{"formula": "saddle point for cleavage of the Si-Ge bond of the SiH2(GeH3)-GeH3 model cluster of SiGe by H2O, in aqueous solution", "case": "no further explicit waters, etchant at 1 mol/L, direct path with no adduct; at this point: Si-O forms, Si-Ge breaks and H transfer", "xc": "B3LYP-D4/C-PCM", "Si–Ge distance to the leaving group [angstrom]": 3.074, "magnitude of the imaginary frequency ν‡ [1/cm]": 198, "bond-forming Si–O distance [angstrom]": 1.820, "bond angle between the attacking and departing groups [deg]": 75}